kesterite-type copper zinc germanium selenide by GGA-PBEsol -> Hill-averaged shear modulus GH 29.49 GPa, E_VRH 77.54 GPa, elastic stiffness coefficient c11 94.47 GPa, elastic stiffness coefficient c12 57.54 GPa, elastic stiffness coefficient c13 57.56 GPa, elastic stiffness coefficient c33 93.67 GPa
GaVO4 [Cmcm] by GGA-PBEsol -> Hill-averaged shear modulus GH 58.41 GPa, E_VRH 147.5 GPa, νH 0.263, polycrystalline longitudinal sound velocity 6.388 km s⁻¹, S-wave velocity of the polycrystalline material 3.624 km s⁻¹
NbAgCoNi3 [R3m] by MACE-MPA-0 (machine-learned potential) -> Hill-averaged shear modulus GH 89.29 GPa, E_VRH 233.7 GPa, highest Γ-point phonon frequency of the simulation cell 322.1 1/cm, NbAgCo4–NbAgNi4 mixing energy (F-43m endmembers as reference) 14.65 meV/atom, νH 0.308, polycrystalline longitudinal sound velocity 5.873 km s⁻¹
LaRuCuB2 [I-4m2] by PET-OMat-S (machine-learned potential) -> Hill-averaged shear modulus GH 71.17 GPa, E_VRH 178.8 GPa, elastic stiffness coefficient c11 231.3 GPa, elastic stiffness coefficient c12 96.83 GPa, elastic stiffness coefficient c13 77.15 GPa, elastic stiffness coefficient c33 159.4 GPa
CdGa2SiO6 [R3] by GGA-PBEsol -> Hill-averaged shear modulus GH 74.09 GPa, E_VRH 198.1 GPa, elastic stiffness coefficient c11 355.5 GPa, elastic stiffness coefficient c12 181.2 GPa, elastic stiffness coefficient c13 113.2 GPa, elastic stiffness coefficient c33 313.8 GPa
W2Mo4C5Si [P3m1] by PET-OMat-S (machine-learned potential) -> Hill-averaged shear modulus GH 193.8 GPa, E_VRH 482.5 GPa, elastic stiffness coefficient c11 538.9 GPa, elastic stiffness coefficient c12 191.6 GPa, elastic stiffness coefficient c13 180.6 GPa, elastic stiffness coefficient c33 666.4 GPa
Rb2Pt3Te4 [Fmmm] by PET-MAD-S 1.6 (machine-learned potential) -> Hill-averaged shear modulus GH 8.61 GPa, E_VRH 22.17 GPa, νH 0.287, polycrystalline longitudinal sound velocity 1.994 km s⁻¹, S-wave velocity of the polycrystalline material 1.089 km s⁻¹, elastic-constant Debye temperature TD 113.7 K
Mg7Ga [Fm-3m] by PET-MAD-S 1.6 (machine-learned potential) -> Hill-averaged shear modulus GH 18.42 GPa, E_VRH 47.65 GPa, elastic stiffness coefficient c11 51.53 GPa, elastic stiffness coefficient c12 31.95 GPa, elastic stiffness coefficient c44 28.08 GPa, νH 0.294
MgZn4S3Te2 [Cm] by SevenNet-0 (machine-learned potential) -> Hill-averaged shear modulus GH 17.20 GPa, E_VRH 46.49 GPa, highest Γ-point phonon frequency of the simulation cell 296.5 1/cm, νH 0.351, polycrystalline longitudinal sound velocity 4.152 km s⁻¹, S-wave velocity of the polycrystalline material 1.987 km s⁻¹
BaAu4Sb [F-43m] by PET-OMat-S (machine-learned potential) -> Hill-averaged shear modulus GH 10.75 GPa, E_VRH 30.75 GPa, elastic stiffness coefficient c11 87.77 GPa, elastic stiffness coefficient c12 66.23 GPa, elastic stiffness coefficient c44 10.74 GPa, νH 0.430
Nb4Rh [I4/m] by SevenNet-l3i5 (machine-learned potential) -> Hill-averaged shear modulus GH 30.72 GPa, E_VRH 87.17 GPa, elastic stiffness coefficient c11 214.6 GPa, elastic stiffness coefficient c12 148.8 GPa, elastic stiffness coefficient c13 162.3 GPa, elastic stiffness coefficient c33 240.8 GPa
stannite Cu2HgSiTe4 [I-42m] by GGA-PBEsol -> Hill-averaged shear modulus GH 22.64 GPa, E_VRH 59.88 GPa, elastic stiffness coefficient c11 75.99 GPa, elastic stiffness coefficient c12 46.17 GPa, elastic stiffness coefficient c13 47.21 GPa, elastic stiffness coefficient c33 72.46 GPa
ZrCu3S4 [P-43m] by GGA-PBEsol -> Hill-averaged shear modulus GH 17.91 GPa, E_VRH 46.26 GPa, elastic stiffness coefficient c11 84.92 GPa, elastic stiffness coefficient c12 13.08 GPa, elastic stiffness coefficient c44 10.78 GPa, νH 0.292
BaMgCd [P-6m2] by PET-OMAD-S (machine-learned potential) -> Hill-averaged shear modulus GH 9.21 GPa, E_VRH 24.03 GPa, elastic stiffness coefficient c11 47.85 GPa, elastic stiffness coefficient c12 20.30 GPa, elastic stiffness coefficient c13 17.33 GPa, elastic stiffness coefficient c33 16.32 GPa
Sc2GeS4 [R-3m] by PET-OMat-S+D3(BJ) (machine-learned potential) -> Hill-averaged shear modulus GH 13.21 GPa, E_VRH 35.12 GPa, elastic stiffness coefficient c11 88.26 GPa, elastic stiffness coefficient c12 36.44 GPa, elastic stiffness coefficient c13 11.58 GPa, elastic stiffness coefficient c33 42.84 GPa
Sc4Ni3PtSb4 [P-43m] by r²SCAN -> Hill-averaged shear modulus GH 67.71 GPa, E_VRH 169.8 GPa, highest Γ-point phonon frequency of the simulation cell 275.5 1/cm, ScPtSb–ScNiSb mixing energy (F-43m endmembers as reference) 12.17 meV/atom, νH 0.254, polycrystalline longitudinal sound velocity 5.276 km s⁻¹
CaPb2Br5Cl [Cm] by rVV10 -> Hill-averaged shear modulus GH 8.96 GPa, E_VRH 23.75 GPa, highest Γ-point phonon frequency of the simulation cell 229.6 1/cm, CaPb2Br6–CaPb2Cl6 mixing energy (C2/m endmembers as reference) -4.110 meV/atom, νH 0.326, polycrystalline longitudinal sound velocity 2.634 km s⁻¹
Cd5ZnS2Te4 [P3m1] by PET-OMAD-S (machine-learned potential) -> Hill-averaged shear modulus GH 15.60 GPa, E_VRH 42.03 GPa, elastic stiffness coefficient c11 70.37 GPa, elastic stiffness coefficient c12 33.50 GPa, elastic stiffness coefficient c13 31.54 GPa, elastic stiffness coefficient c33 79.12 GPa
Mg2CdHgSSe3 [Amm2] by MACE-MPA-0 (machine-learned potential) -> Hill-averaged shear modulus GH 15.68 GPa, E_VRH 41.93 GPa, highest Γ-point phonon frequency of the simulation cell 297.1 1/cm, Cd3HgSSe3–Mg3HgSSe3 mixing energy (Amm2 endmembers as reference) 4.103 meV/atom, νH 0.337, polycrystalline longitudinal sound velocity 3.686 km s⁻¹
Cs2PbF2Cl2 [I4/mmm] by SevenNet-l3i5 (machine-learned potential) -> Hill-averaged shear modulus GH 10.78 GPa, E_VRH 27.44 GPa, elastic stiffness coefficient c11 45.86 GPa, elastic stiffness coefficient c12 17.86 GPa, elastic stiffness coefficient c13 6.42 GPa, elastic stiffness coefficient c33 33.07 GPa
Sr4SiGeO8 [F222] by SevenNet-0 (machine-learned potential) -> Hill-averaged shear modulus GH 30.29 GPa, E_VRH 80.72 GPa, highest Γ-point phonon frequency of the simulation cell 837.9 1/cm, νH 0.332, polycrystalline longitudinal sound velocity 5.317 km s⁻¹, S-wave velocity of the polycrystalline material 2.664 km s⁻¹
Ti3Ta6MoW2 [Immm] by EAM (force field) -> Hill-averaged shear modulus GH 74.33 GPa, E_VRH 196.6 GPa, highest Γ-point phonon frequency of the simulation cell 258.5 1/cm, TiTa2Mo–TiTa2W mixing energy (Immm endmembers as reference) -0.536 meV/atom, νH 0.322, polycrystalline longitudinal sound velocity 4.567 km s⁻¹
KNaLi2Se2 [P4mm] by PET-MAD-S 1.6 (machine-learned potential) -> Hill-averaged shear modulus GH 13.04 GPa, E_VRH 33.45 GPa, elastic stiffness coefficient c11 55.18 GPa, elastic stiffness coefficient c12 8.30 GPa, elastic stiffness coefficient c13 19.80 GPa, elastic stiffness coefficient c33 29.64 GPa
Ra2AsI [R-3m] by rev-vdW-DF2 -> Hill-averaged shear modulus GH 13.05 GPa, E_VRH 33.25 GPa, elastic stiffness coefficient c11 44.15 GPa, elastic stiffness coefficient c12 13.90 GPa, elastic stiffness coefficient c13 17.80 GPa
Cu2Ge4SbAs5 [Cm] by PET-OMat-S (machine-learned potential) -> Hill-averaged shear modulus GH 24.55 GPa, E_VRH 64.41 GPa, highest Γ-point phonon frequency of the simulation cell 249.8 1/cm, CuGe2As3–CuGe2Sb3 mixing energy (Imm2 endmembers as reference) 10.37 meV/atom, νH 0.312, polycrystalline longitudinal sound velocity 4.119 km s⁻¹
LuCoSi [P4/nmm] by SevenNet-0 (machine-learned potential) -> Hill-averaged shear modulus GH 40.36 GPa, E_VRH 105.3 GPa, elastic stiffness coefficient c11 157.8 GPa, elastic stiffness coefficient c12 66.75 GPa, elastic stiffness coefficient c13 64.45 GPa, elastic stiffness coefficient c33 113.1 GPa
Cd4STe3 [Pmn2_1] by SevenNet-l3i5 (machine-learned potential) -> Hill-averaged shear modulus GH 12.55 GPa, E_VRH 33.87 GPa, highest Γ-point phonon frequency of the simulation cell 235.8 1/cm, νH 0.349, polycrystalline longitudinal sound velocity 3.189 km s⁻¹, S-wave velocity of the polycrystalline material 1.534 km s⁻¹
Mg6ZnSe3Te4 [R3m] by GGA-PBEsol -> Hill-averaged shear modulus GH 13.92 GPa, E_VRH 37.59 GPa, elastic stiffness coefficient c11 64.93 GPa, elastic stiffness coefficient c12 31.79 GPa, elastic stiffness coefficient c13 28.12 GPa
ZrPtGeSi [Pmn21] by PET-OMat-S (machine-learned potential) -> Hill-averaged shear modulus GH 35.95 GPa, E_VRH 97.08 GPa, νH 0.350, polycrystalline longitudinal sound velocity 4.111 km s⁻¹, S-wave velocity of the polycrystalline material 1.972 km s⁻¹, elastic-constant Debye temperature TD 254.9 K
Zr3TeSe2 [R32] by SevenNet-0 (machine-learned potential) -> Hill-averaged shear modulus GH 40.17 GPa, E_VRH 107.0 GPa, highest Γ-point phonon frequency of the simulation cell 207.0 1/cm, ZrTe–ZrSe mixing energy (P-6m2 endmembers as reference) 29.62 meV/atom, νH 0.332, polycrystalline longitudinal sound velocity 4.751 km s⁻¹
HfTiNi2Ge4 [P4mm] by PET-OMat-S (machine-learned potential) -> Hill-averaged shear modulus GH 64.51 GPa, E_VRH 164.2 GPa, elastic stiffness coefficient c11 189.4 GPa, elastic stiffness coefficient c12 82.13 GPa, elastic stiffness coefficient c13 92.04 GPa, elastic stiffness coefficient c33 173.7 GPa
Sc2HfMn [P4/mmm] by MACE-MPA-0 (machine-learned potential) -> Hill-averaged shear modulus GH 28.46 GPa, E_VRH 71.54 GPa, elastic stiffness coefficient c11 86.49 GPa, elastic stiffness coefficient c12 19.80 GPa, elastic stiffness coefficient c13 41.04 GPa, elastic stiffness coefficient c33 64.49 GPa